DFT results

With r2SCAN+rVV10 on r2SCAN geometries, we obtain for the recoil ejection of Cl from the surface of initially bare Ge(100), with buckled dimers (p(2×2)), then modified (added HCl: 1.6 per nm²) (kick along the outward normal to the Cl atom, which has 1 Cl-Ge bond to the surface and is outermost, 1.28 nm² cell at 0 K) (remark: the same calculation in r2SCAN missed its lab check on differences between elements' cohesive energies) a frozen-geometry removal energy E_rem of neutral Cl of 3.72 eV.

Calculations on the recoil ejection of Ti from the surface of (100) surface of TiN, initially bare, with 11.2 oxygen atoms added per square nanometer (kick along the outward normal to the Ti atom, which has 1 Ti-N and 4 Ti-O bonds to the surface and lies 0.42 Å below the highest atom, 0.71 nm² cell at 0 K) with r²SCAN (remark: not checked against measurements; the free atom's calculated spin isn't the real one's) yield a frozen-geometry removal energy E_rem of neutral Ti of 18.56 eV.

With RPBE on r2SCAN geometries, we obtain for the recoil ejection of Ru from the surface of Ru(0001), with a quarter layer of O in hcp hollows (2×2) (kick along the outward normal to the Ru atom, which has 9 Ru-Ru bonds to the surface and lies 1.23 Å below the highest atom, 1.01 nm² cell at 0 K) (remark: the same calculation in r2SCAN missed its lab check on differences between elements' cohesive energies) a frozen-geometry removal energy E_rem of neutral Ru of 6.84 eV.

Calculations on the recoil ejection of MoH from the surface of initially adsorbate-free Mo(110) slab with H added at an areal density of 14.3 nm⁻² (kick along the outward normal to the group MoH as a whole with ligands that it shared with its neighbours, which has 10 Mo-Mo, 2 Mo-H and 2 H-Mo bonds to the surface and whose Mo lies 1.08 Å below the highest atom, 0.84 nm² cell at 0 K) with r²SCAN (remark: this method missed its lab check on differences between elements' cohesive energies) yield an energy cost of removing a neutral MoH group with both fragment and surface held rigid of 8.50 eV.

With HSE06 on r2SCAN geometries, we obtain for the recoil ejection of HfCl4 from the surface of m-HfO2(001), bare and reconstructed, then with O replaced by 2 Cl at 5.7 per nm² (kick along the outward normal to the group HfCl4 as a whole with ligands that it shared with its neighbours, which has 1 Hf-O and 2 Cl-Hf bonds to the surface and whose Hf lies 1.98 Å below the highest atom, 1.06 nm² cell at 0 K) (remark: not checked against measurements) an energy cost of removing a neutral HfCl4 group with both fragment and surface held rigid of 3.76 eV.

With r²SCAN, we obtain for the recoil ejection of MgCl from the surface of MgO(100) with 2 Cl substituted for each O at 0.7 per nm², from the bare surface (kick along the outward normal to the group MgCl as a whole with ligands that it shared with its neighbours, which has 4 Mg-O and 3 Cl-Mg bonds to the surface and whose Mg lies 2.45 Å below the highest atom, 1.41 nm² cell at 0 K) (remark: not checked against measurements) an energy cost of removing a neutral MgCl group with both fragment and surface held rigid of 10.63 eV.

Calculations on the recoil ejection of GaCl from the surface of GaN(0001) with three Cl for every four top Ga atoms (kick along the outward normal to the group GaCl as a whole with ligands that it shared with its neighbours, which has 3 Ga-N, 1 Ga-Cl and 1 Cl-Ga bonds to the surface and whose Ga lies 2.12 Å below the highest atom, 1.05 nm² cell at 0 K) with RPBE on r2SCAN geometries (remark: not checked against measurements) yield an energy cost of removing a neutral GaCl group with both fragment and surface held rigid of 5.67 eV.

Calculations on the recoil ejection of Cl from the surface of initially adsorbate-free Al(111) slab with Cl added at an areal density of 7.3 nm⁻² (kick along the outward normal to the Cl atom, which has 1 Cl-Al bond to the surface and is outermost, 0.83 nm² cell at 0 K) with PBEsol on r2SCAN geometries (remark: the same calculation in r2SCAN missed its lab check on differences between elements' cohesive energies; may be of another electronic state than r2SCAN's) yield a frozen-geometry removal energy E_rem of neutral Cl of 5.27 eV.

With r2SCAN+rVV10 on r2SCAN geometries, we obtain for the recoil ejection of H2S from the surface of zinc-blende ZnS(110), with one H2S for each top Zn, a third of them split into SH and H (kick along the outward normal to the group H2S as a whole, which has 1 S-Zn bond to the surface and whose S lies 0.76 Å below the highest atom, 1.22 nm² cell at 0 K) (remark: not checked against measurements) an energy cost of removing a neutral H2S group with both fragment and surface held rigid of 1.14 eV.

With PBEsol on r2SCAN geometries, we obtain for the recoil ejection of SiCl from the surface of (100) face of silicon, 2×1 reconstructed and covered with one hydrogen per dimer atom, after 1.7 hydrogen atoms per square nanometer are swapped for chlorine (kick along the outward normal to the group SiCl as a whole, which has 3 Si-Si bonds to the surface and whose Si lies 1.95 Å below the highest atom, 1.18 nm² cell at 0 K) (remark: the same calculation in r2SCAN missed its lab check on differences between elements' cohesive energies) an energy cost of removing a neutral SiCl group with both fragment and surface held rigid of 6.27 eV.

With PBEsol on r2SCAN geometries, we obtain for the recoil ejection of InF from the surface of initially bare amorphous InGaZnO4, then modified (added HF: 7.7 per nm²) (kick along the outward normal to the group InF as a whole, which has 3 In-O and 2 In-F bonds to the surface and whose In lies 1.80 Å below the highest atom, 1.16 nm² cell at 0 K) (remark: not checked against measurements; a learned potential made the glass) an energy cost of removing a neutral InF group with both fragment and surface held rigid of 8.83 eV.

With r²SCAN, we obtain for the recoil ejection of Ti from the surface of bare C54-TiSi2(001) (kick along the outward normal to the Ti atom, which has 2 Ti-Ti and 8 Ti-Si bonds to the surface and lies 0.07 Å below the highest atom, 1.57 nm² cell at 0 K) (remark: not checked against measurements; the free atom's calculated spin isn't the real one's) a frozen-geometry removal energy E_rem of neutral Ti of 6.58 eV.